Calculated properties

formula; space group; system; functional; remark; formation energy [eV/atom]
Pb₈Sc₅Zr₃; Cm; -; MS-B86bl; doubtful: it includes the strain energy of another functional's geometry; -0.33
AgLiTl₂Br₂Cl₂; Pmm2; -; PBEsol; -; -0.98
ordered W₀.₅Mo₀.₅O₃; Pm; 2D sheet, number of layers: 1; rev-vdW-DF2; -; -2.12
CuSbS; Pnma; -; r2SCAN+D3(BJ); -; -0.22
TaNbWSi6; Fmm2; -; mBEEF; doubtful: it includes the strain energy of another functional's geometry; -0.29
ordered SnS₁.₂Se₀.₈; C2/m; 2D sheet, number of layers: 1; r2SCAN+D3(BJ); -; -0.46
CsRbH2Br2Cl2; C2; -; PBEsol; -; -1.27
antiperovskite SnBa₃O; Pm3̄m; -; MS-B86bl; -; -1.41